Calculated properties

r2SCAN+rVV10 run on bilayer of WSSe (S-W-Se from the bottom) with its upper layer shifted 5/12 of the cell's long diagonal from AbA AcA stacking, sites lettered from the bottom, anions in capitals, AbA BaB is at 1/3 (remark: not checked against measurements) finished: energy measured from that of the AbA BaB registry = 9.95 meV per unit cell, interlayer distance between facing atomic planes = 3.262 angstrom, Δφ (electrostatic potential in vacuum, above minus below) = 1369.3 mV
HSE06 run on zincblende boron phosphide, N at an interstitial site (N_{i}) (remark: a lower state may be missing; this method missed its lab check) finished: highest stable charge state = 1 e, lowest thermodynamically stable charge state = -1 e
one-shot HSE06 on r2SCAN+rVV10 orbitals and geometries run on isolated ZnO(10-10) slab of 6 cation planes built from the P6_3mc wurtzite phase, 2 adsorbed HCl per face in a 2×1 cell (34 Å²) (remark: not checked against measurements; sensitive to the arrangement of H; the k-mesh can miss a band edge) finished: electron affinity E_vac − E_C (bulk E_C, avg. of both faces) = 6.10 eV
PBEsol (partly with r2SCAN force constants) + T-matrix and Boltzmann transport run on β-silicon nitride, As incorporated on the N sublattice (As_{N}), neutral off-center As on the N 6h site, 1×10²⁰ defects/cm³, directionally averaged (remark: the same calculation in r2SCAN missed its lab check; may not be converged in the phonon mesh; this method makes the pure crystal's conductivity far too high) finished: lattice thermal conductivity κ_L at 200 K = 80.3 W/(m·K), lattice thermal conductivity κ_L at 400 K = 49.2 W/(m·K), lattice thermal conductivity κ_L at 600 K = 36.4 W/(m·K)
HSE06-D3(BJ) on r2SCAN+rVV10 geometries run on single HCl molecule on freestanding graphene with a pore formed by removing one six-carbon ring and capping each of the 6 edge atoms with one H (remark: r2SCAN+rVV10 missed its lab check on the few such cases measured) finished: physisorption energy (negative if bound) = -0.230 eV
optB88-vdW//rev-vdW-DF2 run on step in which adsorbed C2H5 and adsorbed O react to give adsorbed C2H4 and adsorbed OH on Mo(111) (remark: not checked against measurements) finished: reaction energy E_rxn, non-interacting separate adsorbates = 0.27 eV
r2SCAN run on added hydrogen atom in amorphous Ru50Ta50, mean of per-cell values, equilibrium occupation probability of 0.5 for the minimum-energy site, ideal gaseous H2 (remark: this method missed its lab check on diffusion barriers; a learned potential made the glass) finished: base-10 logarithm of the gas pressure in bar at 25 °C = -3.0, base-10 logarithm of the gas pressure in bar at 100 °C = -1.0, base-10 logarithm of the gas pressure in bar at 400 °C = 2.6
PBEsol run on monoclinic (P21/c) HfO2 with Gd on 12.5% and Ti on 6.25% of cation sites and compensating vacancies on 3.12% of O sites, stress-free, Hf26Gd4Ti2O62 SQS supercell, one configuration (remark: not checked against measurements) finished: mean high-frequency relative permittivity = 4.95